Calculated properties

At the r²SCAN level, a Zn atom (bonded to 4 O; 3.75 Å from the defect) at an O vacancy holding one H (charge -1; as H on metal; the missing O was bonded to 2 In and 1 Ga; nearest metals Ga at 1.8 Å, In at 2.2 Å, In at 2.5 Å, Ga at 3.2 Å and In at 3.5 Å) in reduced-density amorphous InGaZnO₄ (ρ = 5.24 g cm⁻³) (remark: such values missed their lab check; a learned potential made the glass; metals trap two of the electrons, and in HSE06 such forms are almost never as stable as charge +1; includes a lasting rearrangement of the glass) shows a C_Q (e²qQ/h) of ⁶⁷Zn of 26.3 MHz and a quadrupolar asymmetry parameter η_Q of 0.34.